Within PBEsol on r²SCAN+rVV10 geometries, rutile TiO2 with 4 Al for Ti and 2 O vacancies in 16 formula units (lowest arrangement found, stress-free, space group C2/m, the ideal rutile cell's axes a ≤ b) (remark: this method missed its lab check) is found to have an aa component of the electronic dielectric tensor of 5.18, a high-frequency dielectric constant along b of 5.13 and an electronic (ion-clamped) permittivity along c of 6.44.
rutile-structured TiO2 with 2 gadolinium substituted for titanium and 1 missing oxygen atom per 8 formula units (lowest arrangement found, stress-free, space group Imm2, the ideal rutile cell's axes a ≤ b) was studied in DFT-PBEsol (remark: the same calculation in PBEsol on the r2SCAN+rVV10 structure missed its lab check; its symmetry isn't settled), where its aa component of the electronic dielectric tensor equals 5.31, its high-frequency dielectric constant along b equals 5.31 and its electronic (ion-clamped) permittivity along c equals 5.91.
rutile TiO2 with 2 Ti replaced by Ce in a supercell of 8 formula units (one quasi-random cell, stress-free, space group P1, the ideal rutile cell's axes a ≤ b) was studied in DFT (LDA) (remark: the same calculation in PBEsol on the r2SCAN+rVV10 structure missed its lab check; the rutile cell is partly reconstructed), where its aa component of the electronic dielectric tensor equals 6.99, its high-frequency dielectric constant along b equals 7.05 and its electronic (ion-clamped) permittivity along c equals 8.30.
BaTiO3 in its perovskite form ((001) film at -1% biaxial strain, space group Cm, pseudocubic axes a ≤ b) was studied in DFT-PBEsol (remark: the same calculation in PBEsol on the r2SCAN+rVV10 structure missed its lab check; functionals give different space groups), where its aa component of the electronic dielectric tensor equals 6.24, its high-frequency dielectric constant along b equals 6.24 and its electronic (ion-clamped) permittivity along c equals 5.71.
Within DFT-PBEsol, rutile TiO2 with 1 Ti replaced by Hf in a supercell of 8 formula units ((110) film at -2% biaxial strain, space group C2/m, the ideal rutile cell's axes a ≤ b) (remark: the same calculation in PBEsol on the r2SCAN+rVV10 structure missed its lab check; for one orientation of the dopants) is found to have an aa component of the electronic dielectric tensor of 6.72, a high-frequency dielectric constant along b of 6.72 and an electronic (ion-clamped) permittivity along c of 8.00.
(La, P) co-doped rutile TiO2 with 1 La and 1 P on Ti sites in 8 formula units (lowest arrangement found, stress-free, space group P1, the ideal rutile cell's axes a ≤ b) was studied in PBEsol on r²SCAN+rVV10 geometries (remark: this method missed its lab check; the rutile cell is partly reconstructed), where its aa component of the electronic dielectric tensor equals 4.82, its high-frequency dielectric constant along b equals 5.25 and its electronic (ion-clamped) permittivity along c equals 5.80.
Within DFT-PBEsol, anatase TiO2 co-doped with 1 Be on Ti and 2 F on O sites per 8 formula units (lowest arrangement found, stress-free, space group P1, the ideal anatase cell's axes a ≤ b) (remark: the same calculation in PBEsol on the r2SCAN+rVV10 structure missed its lab check) is found to have an aa component of the electronic dielectric tensor of 6.04, a high-frequency dielectric constant along b of 5.51 and an electronic (ion-clamped) permittivity along c of 5.43.
an anatase cell of 8 TiO2 units in which aluminum replaces 2 of the titanium atoms and 1 oxygen atom is missing (lowest arrangement found, (001) film at +2% biaxial strain, space group P-1, the ideal anatase cell's axes a ≤ b) was studied in DFT-PBEsol (remark: the same calculation in PBEsol on the r2SCAN+rVV10 structure missed its lab check), where its aa component of the electronic dielectric tensor equals 5.33, its high-frequency dielectric constant along b equals 5.25 and its electronic (ion-clamped) permittivity along c equals 5.33.